First-principles data

compound & case & theory & remark & percentage of sites whose stable charge state is +2 [%] & percentage of sites whose stable charge state is 0 [%] \\
\hline
V_O defect in amorphous In-Ga-Zn oxide, In/Ga/Zn = 4/2/3 & 21 sampled sites that can trap electrons, Fermi level at the conduction band minimum & HSE06 (relaxed in HSE06) & a learned potential made the glass; not checked against measurements & 67 & 33 \\